Task: estimate the GGA-PBEsol result for zinc-blende InP (space group F-43m).
Answer: effective mass of electrons 0.05 m_0
Experiment gives it an electron mass of 0.077 m_e (conductivity).

Q: What does DFT-LDA give for wurtzite CdS (space group P63mc)?
A: The effective mass of electrons is 0.11 m_0.
In the lab, it shows an electron mass of 0.21 m_e (wurtzite, 300 K).

Task: estimate the WC result for cubic caesium auride (space group Pm$\bar{3}$m) (-2.4% biaxial strain parallel to (110)) (remark: doubtful).
Answer: effective mass of electrons 0.20 m_0

Task: estimate the GGA-PBEsol result for perovskite caesium calcium fluoride.
Answer: effective mass of electrons 0.44 m_0

Task: estimate the WC result for KNa3O2 (space group Pn-3m).
Answer: effective mass of electrons 0.34 m_0

Q: What does GGA-PBEsol give for B2NP (space group P-4m2) (-1.5% biaxial strain in the (001) plane, other dimensions held) (remark: doubtful)?
A: The effective mass of electrons is 0.30 m_0.

Q: What does rSCAN give for w-BN (space group P63mc)?
A: The effective mass of electrons is 0.41 m_0.

Task: estimate the GLLB-SC result for rock-salt strontium monosulfide.
Answer: effective mass of electrons 0.44 m_0